[r2SCAN] VTa4N5 [P-6m2], +0.8% equibiaxial strain in (0001): cell parameter a = 2.935 angstrom, c-axis length = 14.15 angstrom, density = 13.29 g cm⁻³, mean nearest-neighbour distance = 2.198 angstrom, distance from tantalum to the closest atom in its first coordination shell = 2.214 angstrom, distance from tantalum to the furthest atom in its first coordination sphere = 2.232 angstrom